Computed values

Compound & Space group & Functional & Remark & Energy of formation [eV per atom] \\
\hline
Nb$_2$MoO$_8$ & #8 & r²SCAN+rVV10 & doubtful: it includes the strain energy of another functional's geometry & -2.6 \\
VSTe & P-6m2 & RPA@PBEsol & doubtful: it includes the strain energy of another functional's geometry & -0.6 \\
LaSeF & P63/mmc & AM05 & - & -3.0 \\
Cr$_2$Ni & #227 & DFT (r2SCAN) & - & 0.5 \\